Relaxed structures from a DFT study of HBr adsorbed on bare Nb(110)

They can include metastable forms and reference structures, such as a clean host or a free molecule. Learned potentials proposed many of the starting structures, and made any amorphous part.

A slab (BrHNb64), relaxed in r2SCAN+rVV10 with the first 32 atoms held:
66
Lattice="11.4108 0 0 -3.8036 10.7582 0 0 0 24" pbc="T T F"
Nb 0.951 1.345 5
Nb 3.804 1.345 5
Nb 6.656 1.345 5
Nb 9.509 1.345 5
Nb 0 4.034 5
Nb 2.853 4.034 5
Nb 5.705 4.034 5
Nb 8.558 4.034 5
Nb -0.951 6.724 5
Nb 1.902 6.724 5
Nb 4.755 6.724 5
Nb 7.607 6.724 5
Nb -1.902 9.413 5
Nb 0.951 9.413 5
Nb 3.804 9.413 5
Nb 6.656 9.413 5
Nb 0 0 7.329
Nb 2.853 0 7.329
Nb 5.705 0 7.329
Nb 8.558 0 7.329
Nb -0.951 2.689 7.329
Nb 1.902 2.689 7.329
Nb 4.755 2.689 7.329
Nb 7.607 2.689 7.329
Nb -1.902 5.379 7.329
Nb 0.951 5.379 7.329
Nb 3.804 5.379 7.329
Nb 6.656 5.379 7.329
Nb -2.853 8.069 7.329
Nb 0 8.069 7.329
Nb 2.853 8.069 7.329
Nb 5.705 8.069 7.329
Nb 0.964 1.344 9.649
Nb 3.803 1.343 9.649
Nb -0.955 6.724 9.639
Nb 1.88 6.737 9.649
Nb 7.62 6.721 9.63
Nb -1.888 9.41 9.639
Nb 0.946 9.411 9.63
Nb 6.674 9.401 9.641
Nb 6.664 1.346 9.695
Nb 9.523 1.334 9.67
Nb -0.007 4.036 9.651
Nb 5.698 4.037 9.735
Nb 8.557 4.026 9.671
Nb 2.833 4.055 9.682
Nb 4.745 6.729 9.681
Nb 3.803 9.414 9.672
Nb 2.869 0.01 11.884
Nb 7.677 2.612 11.942
Nb -0.912 2.664 11.892
Nb 1.86 2.713 11.883
Nb 0.895 5.422 11.905
Nb 9.502 5.373 11.884
Nb -2.831 8.04 11.885
Nb -0.024 8.1 11.891
Nb 2.799 8.082 11.901
Nb 5.725 8.066 11.855
Nb -3.746 10.733 11.888
Nb 1.911 10.748 11.918
Nb 4.833 10.711 11.893
Nb 4.711 2.661 11.97
Nb 6.721 5.422 11.957
Nb 3.692 5.472 11.951
H 6.161 1.643 12.956
Br 5.254 4.432 13.972

A slab (BrHNb64), relaxed in r2SCAN+rVV10 with the first 32 atoms held:
66
Lattice="11.4108 0 0 -3.8036 10.7582 0 0 0 24" pbc="T T F"
Nb 0.951 1.345 5
Nb 3.804 1.345 5
Nb 6.656 1.345 5
Nb 9.509 1.345 5
Nb 0 4.034 5
Nb 2.853 4.034 5
Nb 5.705 4.034 5
Nb 8.558 4.034 5
Nb -0.951 6.724 5
Nb 1.902 6.724 5
Nb 4.755 6.724 5
Nb 7.607 6.724 5
Nb -1.902 9.413 5
Nb 0.951 9.413 5
Nb 3.804 9.413 5
Nb 6.656 9.413 5
Nb 0 0 7.329
Nb 2.853 0 7.329
Nb 5.705 0 7.329
Nb 8.558 0 7.329
Nb -0.951 2.689 7.329
Nb 1.902 2.689 7.329
Nb 4.755 2.689 7.329
Nb 7.607 2.689 7.329
Nb -1.902 5.379 7.329
Nb 0.951 5.379 7.329
Nb 3.804 5.379 7.329
Nb 6.656 5.379 7.329
Nb -2.853 8.069 7.329
Nb 0 8.069 7.329
Nb 2.853 8.069 7.329
Nb 5.705 8.069 7.329
Nb 0.946 1.349 9.637
Nb 9.512 1.34 9.638
Nb 0.005 4.032 9.635
Nb 2.845 4.018 9.632
Nb -1.92 9.425 9.644
Nb 6.66 9.431 9.614
Nb 3.801 1.348 9.652
Nb 6.662 1.337 9.66
Nb 5.726 4.032 9.679
Nb 8.577 4.027 9.656
Nb -0.955 6.73 9.671
Nb 1.913 6.726 9.705
Nb 4.758 6.72 9.722
Nb 7.603 6.718 9.684
Nb 0.939 9.42 9.673
Nb 3.8 9.406 9.677
Nb 2.8 0.045 11.902
Nb 5.673 0.003 11.889
Nb 11.394 0.017 11.894
Nb -0.918 2.687 11.884
Nb 1.894 2.691 11.891
Nb 4.774 2.672 11.879
Nb 7.665 2.673 11.894
Nb 3.797 5.256 11.933
Nb 6.738 5.333 11.942
Nb -1.883 5.355 11.89
Nb 0.976 5.389 11.92
Nb -0.048 8.124 11.892
Nb 8.52 8.094 11.886
Nb 5.77 8.154 11.935
Nb 4.753 10.746 11.873
Nb 2.833 8.067 12
H 1.331 7.119 12.98
Br 4.683 6.765 13.938

A slab (BrHNb64), relaxed in r2SCAN+rVV10 with the first 32 atoms held:
66
Lattice="11.4108 0 0 -3.8036 10.7582 0 0 0 24" pbc="T T F"
Nb 0.951 1.345 5
Nb 3.804 1.345 5
Nb 6.656 1.345 5
Nb 9.509 1.345 5
Nb 0 4.034 5
Nb 2.853 4.034 5
Nb 5.705 4.034 5
Nb 8.558 4.034 5
Nb -0.951 6.724 5
Nb 1.902 6.724 5
Nb 4.755 6.724 5
Nb 7.607 6.724 5
Nb -1.902 9.413 5
Nb 0.951 9.413 5
Nb 3.804 9.413 5
Nb 6.656 9.413 5
Nb 0 0 7.329
Nb 2.853 0 7.329
Nb 5.705 0 7.329
Nb 8.558 0 7.329
Nb -0.951 2.689 7.329
Nb 1.902 2.689 7.329
Nb 4.755 2.689 7.329
Nb 7.607 2.689 7.329
Nb -1.902 5.379 7.329
Nb 0.951 5.379 7.329
Nb 3.804 5.379 7.329
Nb 6.656 5.379 7.329
Nb -2.853 8.069 7.329
Nb 0 8.069 7.329
Nb 2.853 8.069 7.329
Nb 5.705 8.069 7.329
Nb 0.932 1.338 9.624
Nb 6.668 1.341 9.648
Nb 9.505 1.346 9.64
Nb -0.965 6.732 9.649
Nb 4.777 6.727 9.623
Nb 7.609 6.722 9.637
Nb 3.808 1.351 9.692
Nb 2.851 4.035 9.72
Nb 5.702 4.024 9.669
Nb 8.554 4.037 9.659
Nb -0.005 4.055 9.677
Nb 1.898 6.724 9.688
Nb -1.903 9.414 9.659
Nb 0.948 9.418 9.684
Nb 3.807 9.405 9.652
Nb 6.661 9.41 9.654
Nb 2.792 0.034 11.883
Nb 11.397 0.012 11.893
Nb 1.844 2.614 11.943
Nb 4.812 2.656 11.923
Nb 7.608 2.652 11.893
Nb 10.436 2.707 11.86
Nb 3.888 5.429 11.947
Nb 6.66 5.381 11.887
Nb 9.491 5.426 11.895
Nb 5.738 8.046 11.9
Nb -0.014 8.086 11.946
Nb 2.878 8.056 11.879
Nb 8.534 8.069 11.895
Nb 4.766 10.744 11.881
Nb 1.919 10.75 11.94
Nb 0.894 5.431 11.952
H 1.462 9.049 12.978
Br 2.595 4.22 13.948

A slab (BrHNb64), relaxed in r2SCAN+rVV10 with the first 32 atoms held:
66
Lattice="11.4108 0 0 -3.8036 10.7582 0 0 0 24" pbc="T T F"
Nb 0.951 1.345 5
Nb 3.804 1.345 5
Nb 6.656 1.345 5
Nb 9.509 1.345 5
Nb 0 4.034 5
Nb 2.853 4.034 5
Nb 5.705 4.034 5
Nb 8.558 4.034 5
Nb -0.951 6.724 5
Nb 1.902 6.724 5
Nb 4.755 6.724 5
Nb 7.607 6.724 5
Nb -1.902 9.413 5
Nb 0.951 9.413 5
Nb 3.804 9.413 5
Nb 6.656 9.413 5
Nb 0 0 7.329
Nb 2.853 0 7.329
Nb 5.705 0 7.329
Nb 8.558 0 7.329
Nb -0.951 2.689 7.329
Nb 1.902 2.689 7.329
Nb 4.755 2.689 7.329
Nb 7.607 2.689 7.329
Nb -1.902 5.379 7.329
Nb 0.951 5.379 7.329
Nb 3.804 5.379 7.329
Nb 6.656 5.379 7.329
Nb -2.853 8.069 7.329
Nb 0 8.069 7.329
Nb 2.853 8.069 7.329
Nb 5.705 8.069 7.329
Nb 0.96 1.347 9.636
Nb 9.522 1.338 9.643
Nb -0.012 4.022 9.623
Nb 3.814 9.432 9.623
Nb 6.659 9.407 9.636
Nb 3.804 1.344 9.653
Nb 6.66 1.343 9.661
Nb 2.86 4.047 9.691
Nb 5.719 4.027 9.691
Nb 8.563 4.034 9.662
Nb -0.951 6.738 9.673
Nb 1.89 6.734 9.707
Nb 4.748 6.717 9.691
Nb 7.61 6.726 9.652
Nb -1.908 9.42 9.655
Nb 0.939 9.412 9.673
Nb 0.009 0 11.888
Nb 2.831 0.021 11.893
Nb 7.689 2.636 11.894
Nb -0.92 2.678 11.893
Nb 1.9 2.693 11.868
Nb 4.803 2.695 11.942
Nb 0.864 5.313 11.937
Nb 6.674 5.337 11.942
Nb -1.895 5.391 11.874
Nb -0.06 8.115 11.945
Nb 5.705 8.078 11.869
Nb 8.534 8.088 11.892
Nb 2.892 8.18 11.936
Nb 4.782 10.741 11.892
Nb 1.896 10.755 11.874
Nb 3.816 5.377 11.966
H 5.221 4.382 13.02
Br 1.932 6.708 13.932

A slab (BrHNb64), relaxed in r2SCAN+rVV10 with the first 32 atoms held:
66
Lattice="11.4108 0 0 -3.8036 10.7582 0 0 0 24" pbc="T T F"
Nb 0.951 1.345 5
Nb 3.804 1.345 5
Nb 6.656 1.345 5
Nb 9.509 1.345 5
Nb 0 4.034 5
Nb 2.853 4.034 5
Nb 5.705 4.034 5
Nb 8.558 4.034 5
Nb -0.951 6.724 5
Nb 1.902 6.724 5
Nb 4.755 6.724 5
Nb 7.607 6.724 5
Nb -1.902 9.413 5
Nb 0.951 9.413 5
Nb 3.804 9.413 5
Nb 6.656 9.413 5
Nb 0 0 7.329
Nb 2.853 0 7.329
Nb 5.705 0 7.329
Nb 8.558 0 7.329
Nb -0.951 2.689 7.329
Nb 1.902 2.689 7.329
Nb 4.755 2.689 7.329
Nb 7.607 2.689 7.329
Nb -1.902 5.379 7.329
Nb 0.951 5.379 7.329
Nb 3.804 5.379 7.329
Nb 6.656 5.379 7.329
Nb -2.853 8.069 7.329
Nb 0 8.069 7.329
Nb 2.853 8.069 7.329
Nb 5.705 8.069 7.329
Nb 0.956 1.342 9.636
Nb 3.8 1.349 9.636
Nb 9.526 1.331 9.644
Nb 2.84 4.021 9.632
Nb -1.907 9.415 9.638
Nb 6.673 9.422 9.614
Nb 6.663 1.343 9.671
Nb 0.004 4.033 9.651
Nb 5.704 4.045 9.705
Nb 8.569 4.025 9.672
Nb -0.959 6.726 9.659
Nb 1.893 6.742 9.678
Nb 4.751 6.726 9.722
Nb 7.601 6.718 9.677
Nb 0.937 9.429 9.657
Nb 3.8 9.406 9.684
Nb 2.839 0.031 11.884
Nb 5.678 0.009 11.89
Nb -0.891 2.655 11.902
Nb 1.906 2.682 11.891
Nb 4.756 2.717 11.921
Nb 7.676 2.663 11.892
Nb -1.886 5.349 11.89
Nb 3.69 5.33 11.933
Nb 0.928 5.391 11.879
Nb -0.034 8.117 11.894
Nb 2.783 8.129 11.941
Nb 8.548 8.062 11.873
Nb 5.766 8.158 11.935
Nb -3.781 10.748 11.894
Nb 4.792 10.73 11.886
Nb 6.663 5.359 12
H 6.269 3.628 12.981
Br 4.824 6.664 13.937

A slab (BrHNb64), relaxed in r2SCAN+rVV10 with the first 32 atoms held:
66
Lattice="11.4108 0 0 -3.8036 10.7582 0 0 0 24" pbc="T T F"
Nb 0.951 1.345 5
Nb 3.804 1.345 5
Nb 6.656 1.345 5
Nb 9.509 1.345 5
Nb 0 4.034 5
Nb 2.853 4.034 5
Nb 5.705 4.034 5
Nb 8.558 4.034 5
Nb -0.951 6.724 5
Nb 1.902 6.724 5
Nb 4.755 6.724 5
Nb 7.607 6.724 5
Nb -1.902 9.413 5
Nb 0.951 9.413 5
Nb 3.804 9.413 5
Nb 6.656 9.413 5
Nb 0 0 7.329
Nb 2.853 0 7.329
Nb 5.705 0 7.329
Nb 8.558 0 7.329
Nb -0.951 2.689 7.329
Nb 1.902 2.689 7.329
Nb 4.755 2.689 7.329
Nb 7.607 2.689 7.329
Nb -1.902 5.379 7.329
Nb 0.951 5.379 7.329
Nb 3.804 5.379 7.329
Nb 6.656 5.379 7.329
Nb -2.853 8.069 7.329
Nb 0 8.069 7.329
Nb 2.853 8.069 7.329
Nb 5.705 8.069 7.329
Nb 0.952 1.347 9.653
Nb 3.807 1.344 9.655
Nb 6.654 1.348 9.663
Nb 9.508 1.345 9.658
Nb -0.001 4.038 9.655
Nb 2.854 4.037 9.671
Nb 5.699 4.04 9.676
Nb 8.554 4.033 9.663
Nb -0.947 6.723 9.663
Nb 1.909 6.72 9.674
Nb 4.751 6.72 9.679
Nb 7.608 6.719 9.658
Nb -1.901 9.412 9.659
Nb 0.951 9.409 9.662
Nb 3.799 9.413 9.658
Nb 6.657 9.414 9.652
Nb 0 0 11.888
Nb 2.85 0.002 11.895
Nb 5.702 -0.001 11.897
Nb -0.947 2.687 11.895
Nb 1.906 2.697 11.868
Nb 4.762 2.674 11.882
Nb 7.631 2.669 11.905
Nb 0.941 5.38 11.883
Nb 6.675 5.369 11.892
Nb 9.505 5.378 11.896
Nb -0.027 8.084 11.905
Nb 2.841 8.082 11.891
Nb 5.701 8.067 11.869
Nb 8.557 8.069 11.895
Nb 4.757 10.757 11.895
Nb 3.804 5.387 12.031
Br 4.07 5.659 14.812
H 3.357 4.563 15.435

A slab (BrHNb64), relaxed in rev-vdW-DF2 with the first 32 atoms held:
66
Lattice="11.4062 0 0 -3.8021 10.7539 0 0 0 23.9904" pbc="T T F"
Nb 0.951 1.345 4.998
Nb 3.803 1.345 4.998
Nb 6.653 1.345 4.998
Nb 9.505 1.345 4.998
Nb 0 4.032 4.998
Nb 2.852 4.032 4.998
Nb 5.703 4.032 4.998
Nb 8.555 4.032 4.998
Nb -0.951 6.721 4.998
Nb 1.901 6.721 4.998
Nb 4.753 6.721 4.998
Nb 7.604 6.721 4.998
Nb -1.901 9.409 4.998
Nb 0.951 9.409 4.998
Nb 3.803 9.409 4.998
Nb 6.653 9.409 4.998
Nb 0 0 7.326
Nb 2.852 0 7.326
Nb 5.703 0 7.326
Nb 8.555 0 7.326
Nb -0.951 2.688 7.326
Nb 1.901 2.688 7.326
Nb 4.753 2.688 7.326
Nb 7.604 2.688 7.326
Nb -1.901 5.377 7.326
Nb 0.951 5.377 7.326
Nb 3.803 5.377 7.326
Nb 6.653 5.377 7.326
Nb -2.852 8.066 7.326
Nb 0 8.066 7.326
Nb 2.852 8.066 7.326
Nb 5.703 8.066 7.326
Nb -0.954 6.721 9.646
Nb 7.617 6.716 9.637
Nb -1.889 9.407 9.646
Nb 0.947 9.407 9.637
Nb 6.668 9.398 9.649
Nb 0.963 1.345 9.657
Nb 3.804 1.343 9.654
Nb 6.66 1.346 9.697
Nb 9.517 1.336 9.673
Nb -0.006 4.033 9.657
Nb 5.696 4.035 9.735
Nb 8.554 4.026 9.672
Nb 2.833 4.052 9.685
Nb 1.882 6.734 9.654
Nb 4.745 6.726 9.684
Nb 3.802 9.41 9.674
Nb 2.873 0.013 11.889
Nb 7.672 2.62 11.945
Nb -0.913 2.667 11.898
Nb 1.867 2.711 11.893
Nb 0.901 5.415 11.91
Nb 9.497 5.37 11.893
Nb -2.834 8.038 11.888
Nb -0.021 8.097 11.896
Nb 2.807 8.081 11.907
Nb 5.72 8.059 11.868
Nb -3.752 10.731 11.892
Nb 1.913 10.744 11.925
Nb 4.825 10.71 11.899
Nb 4.719 2.664 11.972
Nb 6.719 5.404 11.961
Nb 3.691 5.468 11.951
H 6.159 1.653 12.973
Br 5.216 4.453 13.992

A slab (BrHNb64), relaxed in vdW-DF2 with the first 32 atoms held:
66
Lattice="11.7131 0 0 -3.9044 11.0433 0 0 0 24.636" pbc="T T F"
Nb 0.976 1.381 5.133
Nb 3.905 1.381 5.133
Nb 6.832 1.381 5.133
Nb 9.761 1.381 5.133
Nb 0 4.141 5.133
Nb 2.929 4.141 5.133
Nb 5.856 4.141 5.133
Nb 8.785 4.141 5.133
Nb -0.976 6.902 5.133
Nb 1.952 6.902 5.133
Nb 4.881 6.902 5.133
Nb 7.809 6.902 5.133
Nb -1.952 9.662 5.133
Nb 0.976 9.662 5.133
Nb 3.905 9.662 5.133
Nb 6.832 9.662 5.133
Nb 0 0 7.523
Nb 2.929 0 7.523
Nb 5.856 0 7.523
Nb 8.785 0 7.523
Nb -0.976 2.76 7.523
Nb 1.952 2.76 7.523
Nb 4.881 2.76 7.523
Nb 7.809 2.76 7.523
Nb -1.952 5.521 7.523
Nb 0.976 5.521 7.523
Nb 3.905 5.521 7.523
Nb 6.832 5.521 7.523
Nb -2.929 8.283 7.523
Nb 0 8.283 7.523
Nb 2.929 8.283 7.523
Nb 5.856 8.283 7.523
Nb 0.977 1.381 9.916
Nb 3.907 1.38 9.918
Nb 6.832 1.383 9.922
Nb 9.76 1.381 9.92
Nb -0.001 4.143 9.917
Nb 2.931 4.146 9.93
Nb 5.851 4.146 9.931
Nb 8.782 4.14 9.922
Nb -0.973 6.902 9.922
Nb 1.958 6.899 9.93
Nb 4.876 6.897 9.936
Nb 7.81 6.899 9.919
Nb -1.952 9.662 9.92
Nb 0.976 9.661 9.922
Nb 3.902 9.663 9.919
Nb 6.833 9.664 9.916
Nb 0 0.001 12.205
Nb 2.927 -0.001 12.21
Nb 5.855 0 12.211
Nb 8.788 0.001 12.21
Nb 4.886 2.749 12.198
Nb -0.976 2.759 12.21
Nb 1.954 2.764 12.191
Nb 7.823 2.75 12.216
Nb -1.953 5.521 12.211
Nb 0.965 5.521 12.198
Nb 6.85 5.518 12.202
Nb -2.927 8.285 12.21
Nb -0.016 8.293 12.215
Nb 2.921 8.297 12.202
Nb 5.856 8.283 12.191
Nb 3.903 5.524 12.305
Br 4.181 5.892 15.37
H 3.472 4.859 16.125

A slab (BrHNb64), relaxed in RPBE with the first 32 atoms held:
66
Lattice="11.5317 0 0 -3.8439 10.8722 0 0 0 24.2544" pbc="T T F"
Nb 0.961 1.359 5.053
Nb 3.844 1.359 5.053
Nb 6.727 1.359 5.053
Nb 9.61 1.359 5.053
Nb 0 4.077 5.053
Nb 2.883 4.077 5.053
Nb 5.766 4.077 5.053
Nb 8.649 4.077 5.053
Nb -0.961 6.795 5.053
Nb 1.922 6.795 5.053
Nb 4.805 6.795 5.053
Nb 7.688 6.795 5.053
Nb -1.922 9.513 5.053
Nb 0.961 9.513 5.053
Nb 3.844 9.513 5.053
Nb 6.727 9.513 5.053
Nb 0 0 7.407
Nb 2.883 0 7.407
Nb 5.766 0 7.407
Nb 8.649 0 7.407
Nb -0.961 2.717 7.407
Nb 1.922 2.717 7.407
Nb 4.805 2.717 7.407
Nb 7.688 2.717 7.407
Nb -1.922 5.436 7.407
Nb 0.961 5.436 7.407
Nb 3.844 5.436 7.407
Nb 6.727 5.436 7.407
Nb -2.883 8.155 7.407
Nb 0 8.155 7.407
Nb 2.883 8.155 7.407
Nb 5.766 8.155 7.407
Nb 0.962 1.36 9.76
Nb 3.847 1.359 9.763
Nb 6.725 1.362 9.768
Nb 9.609 1.359 9.765
Nb 0 4.079 9.763
Nb 2.885 4.081 9.778
Nb 5.76 4.082 9.779
Nb 8.645 4.076 9.768
Nb -0.958 6.795 9.768
Nb 1.929 6.791 9.778
Nb 4.801 6.791 9.784
Nb 7.688 6.792 9.765
Nb -1.921 9.512 9.765
Nb 0.961 9.51 9.768
Nb 3.841 9.512 9.764
Nb 6.727 9.514 9.759
Nb -0.001 0 12.006
Nb 2.883 0 12.013
Nb 5.764 0 12.014
Nb 8.652 0 12.012
Nb -0.959 2.716 12.012
Nb 1.923 2.722 11.993
Nb 4.811 2.705 12.003
Nb 7.705 2.704 12.02
Nb 0.952 5.436 12.003
Nb 6.743 5.432 12.009
Nb 9.608 5.436 12.014
Nb -2.882 8.155 12.012
Nb -0.02 8.167 12.019
Nb 2.876 8.166 12.009
Nb 5.764 8.154 11.994
Nb 3.844 5.441 12.131
Br 4.114 5.772 15.093
H 3.412 4.721 15.82

A slab (BrHNb64), relaxed in rev-vdW-DF2 with the first 32 atoms held:
66
Lattice="11.4062 0 0 -3.8021 10.7539 0 0 0 23.9904" pbc="T T F"
Nb 0.951 1.345 4.998
Nb 3.803 1.345 4.998
Nb 6.653 1.345 4.998
Nb 9.505 1.345 4.998
Nb 0 4.032 4.998
Nb 2.852 4.032 4.998
Nb 5.703 4.032 4.998
Nb 8.555 4.032 4.998
Nb -0.951 6.721 4.998
Nb 1.901 6.721 4.998
Nb 4.753 6.721 4.998
Nb 7.604 6.721 4.998
Nb -1.901 9.409 4.998
Nb 0.951 9.409 4.998
Nb 3.803 9.409 4.998
Nb 6.653 9.409 4.998
Nb 0 0 7.326
Nb 2.852 0 7.326
Nb 5.703 0 7.326
Nb 8.555 0 7.326
Nb -0.951 2.688 7.326
Nb 1.901 2.688 7.326
Nb 4.753 2.688 7.326
Nb 7.604 2.688 7.326
Nb -1.901 5.377 7.326
Nb 0.951 5.377 7.326
Nb 3.803 5.377 7.326
Nb 6.653 5.377 7.326
Nb -2.852 8.066 7.326
Nb 0 8.066 7.326
Nb 2.852 8.066 7.326
Nb 5.703 8.066 7.326
Nb 0.947 1.348 9.644
Nb 9.507 1.34 9.645
Nb 0.006 4.031 9.643
Nb 2.845 4.017 9.637
Nb 6.657 9.426 9.621
Nb 3.802 1.345 9.658
Nb 6.658 1.337 9.665
Nb 5.72 4.032 9.681
Nb 8.57 4.027 9.662
Nb -0.955 6.727 9.674
Nb 1.911 6.723 9.707
Nb 4.755 6.72 9.723
Nb 7.598 6.716 9.686
Nb -1.918 9.42 9.65
Nb 0.94 9.415 9.677
Nb 3.801 9.402 9.679
Nb 2.806 0.04 11.907
Nb 5.678 0 11.899
Nb 11.389 0.014 11.898
Nb -0.92 2.689 11.889
Nb 1.898 2.691 11.896
Nb 4.771 2.673 11.889
Nb 7.653 2.675 11.898
Nb 3.799 5.264 11.939
Nb 6.729 5.333 11.939
Nb -1.883 5.358 11.895
Nb 0.98 5.386 11.926
Nb -0.05 8.118 11.898
Nb 5.764 8.142 11.941
Nb 8.519 8.089 11.895
Nb 4.75 10.739 11.882
Nb 2.831 8.069 12.003
H 1.327 7.119 12.993
Br 4.614 6.812 13.964

A slab (BrHNb64), relaxed in vdW-DF2 with the first 32 atoms held:
66
Lattice="11.7131 0 0 -3.9044 11.0433 0 0 0 24.636" pbc="T T F"
Nb 0.976 1.381 5.133
Nb 3.905 1.381 5.133
Nb 6.832 1.381 5.133
Nb 9.761 1.381 5.133
Nb 0 4.141 5.133
Nb 2.929 4.141 5.133
Nb 5.856 4.141 5.133
Nb 8.785 4.141 5.133
Nb -0.976 6.902 5.133
Nb 1.952 6.902 5.133
Nb 4.881 6.902 5.133
Nb 7.809 6.902 5.133
Nb -1.952 9.662 5.133
Nb 0.976 9.662 5.133
Nb 3.905 9.662 5.133
Nb 6.832 9.662 5.133
Nb 0 0 7.523
Nb 2.929 0 7.523
Nb 5.856 0 7.523
Nb 8.785 0 7.523
Nb -0.976 2.76 7.523
Nb 1.952 2.76 7.523
Nb 4.881 2.76 7.523
Nb 7.809 2.76 7.523
Nb -1.952 5.521 7.523
Nb 0.976 5.521 7.523
Nb 3.905 5.521 7.523
Nb 6.832 5.521 7.523
Nb -2.929 8.283 7.523
Nb 0 8.283 7.523
Nb 2.929 8.283 7.523
Nb 5.856 8.283 7.523
Nb 0.973 1.385 9.901
Nb 3.904 1.382 9.912
Nb 6.839 1.372 9.92
Nb 9.765 1.375 9.9
Nb 0.009 4.139 9.899
Nb 2.924 4.127 9.897
Nb 5.872 4.141 9.935
Nb 8.802 4.135 9.913
Nb -0.98 6.908 9.929
Nb 7.8 6.899 9.94
Nb -1.971 9.673 9.904
Nb 0.963 9.669 9.928
Nb 3.902 9.657 9.933
Nb 6.835 9.676 9.88
Nb 1.963 6.905 9.96
Nb 4.88 6.902 9.989
Nb 2.877 0.039 12.21
Nb 11.693 0.008 12.204
Nb 4.896 2.747 12.194
Nb 7.864 2.747 12.202
Nb -0.941 2.766 12.193
Nb 1.954 2.776 12.204
Nb -1.935 5.502 12.199
Nb 1.012 5.535 12.232
Nb 6.928 5.463 12.228
Nb -0.057 8.342 12.202
Nb 8.745 8.309 12.203
Nb 1.928 11.036 12.204
Nb 4.878 11.022 12.186
Nb 3.906 5.403 12.262
Nb 2.873 8.302 12.311
Nb 5.909 8.361 12.263
H 1.337 7.32 13.297
Br 4.654 7.048 14.383

A slab (BrHNb64), relaxed in RPBE with the first 32 atoms held:
66
Lattice="11.5317 0 0 -3.8439 10.8722 0 0 0 24.2544" pbc="T T F"
Nb 0.961 1.359 5.053
Nb 3.844 1.359 5.053
Nb 6.727 1.359 5.053
Nb 9.61 1.359 5.053
Nb 0 4.077 5.053
Nb 2.883 4.077 5.053
Nb 5.766 4.077 5.053
Nb 8.649 4.077 5.053
Nb -0.961 6.795 5.053
Nb 1.922 6.795 5.053
Nb 4.805 6.795 5.053
Nb 7.688 6.795 5.053
Nb -1.922 9.513 5.053
Nb 0.961 9.513 5.053
Nb 3.844 9.513 5.053
Nb 6.727 9.513 5.053
Nb 0 0 7.407
Nb 2.883 0 7.407
Nb 5.766 0 7.407
Nb 8.649 0 7.407
Nb -0.961 2.717 7.407
Nb 1.922 2.717 7.407
Nb 4.805 2.717 7.407
Nb 7.688 2.717 7.407
Nb -1.922 5.436 7.407
Nb 0.961 5.436 7.407
Nb 3.844 5.436 7.407
Nb 6.727 5.436 7.407
Nb -2.883 8.155 7.407
Nb 0 8.155 7.407
Nb 2.883 8.155 7.407
Nb 5.766 8.155 7.407
Nb 0.958 1.363 9.746
Nb 9.613 1.354 9.746
Nb 0.006 4.076 9.743
Nb 2.877 4.062 9.74
Nb 6.73 9.529 9.723
Nb 3.843 1.361 9.759
Nb 6.731 1.352 9.767
Nb 5.781 4.077 9.784
Nb 8.664 4.071 9.762
Nb -0.965 6.8 9.776
Nb 1.935 6.796 9.807
Nb 4.807 6.794 9.827
Nb 7.681 6.792 9.788
Nb -1.938 9.524 9.752
Nb 0.952 9.518 9.776
Nb 3.843 9.505 9.782
Nb 2.838 0.038 12.016
Nb 11.513 0.009 12.008
Nb -0.929 2.72 11.997
Nb 1.921 2.725 12.006
Nb 4.82 2.705 12
Nb 7.738 2.706 12.008
Nb -1.909 5.417 12.006
Nb 0.994 5.448 12.037
Nb 6.809 5.389 12.047
Nb -0.041 8.203 12.007
Nb 8.612 8.179 12.006
Nb 1.894 10.869 12.006
Nb 4.803 10.854 11.991
Nb 3.842 5.325 12.063
Nb 2.856 8.151 12.12
Nb 5.822 8.232 12.063
H 1.336 7.199 13.105
Br 4.662 6.89 14.122
